Calculated properties

| Compound | Space group | Method | Result |
|---|---|---|---|
| RbInGa2I8 | #147 | r2SCAN+rVV10 | volume 44 Å³ per atom |
| LaCuAu4Ga2 | #166 | r²SCAN | mean Bader basin volume (La) 21.7 Å³; mean Bader basin volume (Cu) 11.1 Å³; mean Bader basin volume (Au) 22.6 Å³; mean Bader basin volume (Ga) 14.7 Å³ |